DFT results

Calculations on Ni3Co2Se8 in C2/m with r2SCAN meta-GGA (remark: the magnetic order is undecided) yield a net moment of 0.05 μB/atom.
Calculations on CrBF$_{5}$ in C2/c, No. 15 with r2SCAN+U (remark: the magnetic order is undecided) yield a net moment of 0.57 μB/atom.
Calculations on Ruddlesden-Popper Ti$_{3}$Ca$_{4}$O$_{10}$ with r2SCAN+U yield a net moment of 0.00 μB/atom.
With r2SCAN meta-GGA, we obtain for CaAlO$_{4}$B in Ccc2, No. 37 a net moment of 0.00 μB/atom.
With r2SCAN+rVV10, we obtain for C$_{4}$H$_{4}$N$_{2}$ in Pnnm, No. 58 a net moment of 0.00 μB/atom.
With r2SCAN meta-GGA, we obtain for Al$_{10}$MgO$_{16}$ in Cm, No. 8 a net moment of 0.00 μB/atom.
With r2SCAN meta-GGA, we obtain for ZnCu$_{2}$SiSe$_{3}$S in P1, No. 1 a net moment of 0.00 μB/atom.
Calculations on SnZr$_{3}$O$_{8}$ in P$\bar{4}$3m, No. 215 with r2SCAN meta-GGA yield a net moment of 0.00 μB/atom.
With r2SCAN+rVV10, we obtain for rock-salt SrTe in Fm-3m a net moment of 0.00 μB/atom.
Calculations on AlTi$_{2}$Zr in Amm2, No. 38 with r2SCAN meta-GGA yield a net moment of 0.00 μB/atom.
With r2SCANh, we obtain for half-Heusler ZrPdPb in F-43m a net moment of 0.00 μB/atom.
Calculations on ordered Mg$_{0.8}$Hg$_{0.2}$S in R3m, No. 160 with HSE06 hybrid DFT yield a net moment of 0.00 μB/atom.